DFT results

GLLB-SC gives MgCd4ZnTe6 (P3m1, no. 156) a m_h* (harmonic average over directions) of 0.280 m_e.
TASK predicts that AuTlI2Br2 (C2/c, no. 15) has a m_h* (harmonic average over directions) of 1.192 m_e.
r²SCAN+D3(BJ) gives Hf2ZrS4Se2 (P3m1, no. 156) a m_h* (harmonic average over directions) of 0.340 m_e.
r2SCAN meta-GGA gives MgSc2SnN4 (I-42m, no. 121) a m_h* (harmonic average over directions) of 1.645 m_e.
TASK gives AgAu2TeSe3Br (Cm, no. 8) a m_h* (harmonic average over directions) of 0.763 m_e.
r2SCAN meta-GGA gives Cs2KRbSeS (I212121) (remark: doubtful) a m_h* (harmonic average over directions) of 2.367 m_e.
r2SCAN meta-GGA gives TlCdBiCl6 (P312, no. 149) a m_h* (harmonic average over directions) of 1.952 m_e.
vdW-DF2 predicts that RbLiSO4 (F-43m, no. 216) (remark: doubtful) has a m_h* (harmonic average over directions) of 2.732 m_e.
r2SCAN meta-GGA predicts that K3Ta2BiO9 (P-3m1, no. 164) (remark: doubtful) has a m_h* (harmonic average over directions) of 1.419 m_e.
DFT-LDA gives GaVO4 (I-4, no. 82) (remark: doubtful) a m_h* (harmonic average over directions) of 4.396 m_e.
r²SCAN+D3(BJ) gives Mg2Cd2S3Se (Cm, no. 8) a m_h* (harmonic average over directions) of 0.571 m_e.
r2SCAN meta-GGA predicts that RbSnSb (R3m, no. 160) has a m_h* (harmonic average over directions) of 0.280 m_e.
rev-vdW-DF2 gives AsSeCl (P63mc) a m_h* (harmonic average over directions) of 0.797 m_e, a VRH shear modulus G of 17.13 GPa, an E_Hill of 43.00 GPa, a C11 of 80.13 GPa and a C12 of 25.56 GPa.
r2SCAN meta-GGA gives Cs2V2Br5Cl (Amm2) (remark: not the ground state; doubtful) a m_h* (harmonic average over directions) of 2.988 m_e.
rVV10 gives Zr3S2Se4 (R3, no. 146) a m_h* (harmonic average over directions) of 0.569 m_e, a VRH shear modulus G of 22.69 GPa, an E_Hill of 56.27 GPa, a C11 of 112.8 GPa and a C12 of 24.94 GPa.
r2SCAN meta-GGA predicts that Li2LaBiSe2S2 (P2/m, no. 10) has a m_h* (harmonic average over directions) of 0.379 m_e and a largest normal-mode wavenumber at the simulation cell's Brillouin-zone center of 268.7 cm^-1.
MS2 predicts that Al2SiTe (I-42d) has a m_h* (harmonic average over directions) of 0.294 m_e.
DFT-LDA gives Sr4SnSe5 (R-3m, no. 166) a m_h* (harmonic average over directions) of 0.541 m_e.
r2SCAN meta-GGA predicts that Li7O2Cl3 (I4/mmm, no. 139) (remark: doubtful) has a m_h* (harmonic average over directions) of 1.710 m_e.
r2SCAN meta-GGA predicts that HgZnCdSe3 (Cc, no. 9) has a m_h* (harmonic average over directions) of 0.176 m_e, a largest normal-mode wavenumber at the simulation cell's Brillouin-zone center of 207.2 cm^-1 and an energy relative to the composition-weighted average of HgZn2Se3 and HgCd2Se3 in their Cc forms of 1.971 meV per atom.
r2SCAN meta-GGA gives CsCaInBr2Cl4 (C2, no. 5) (remark: doubtful) a m_h* (harmonic average over directions) of 7.992 m_e.
r2SCAN meta-GGA gives MgZn4SeTe4 (Imm2) a m_h* (harmonic average over directions) of 0.305 m_e.
DFT (PBEsol) gives GaNbO4 (I-4, no. 82) (remark: doubtful) a m_h* (harmonic average over directions) of 3.825 m_e, a C11 of 82.63 GPa, a C12 of 35.44 GPa, a C13 of 51.65 GPa, a C33 of 75.95 GPa and a ν_VRH of 0.367.
WC gives CsZnP (P63/mmc, no. 194) a m_h* (harmonic average over directions) of 0.186 m_e.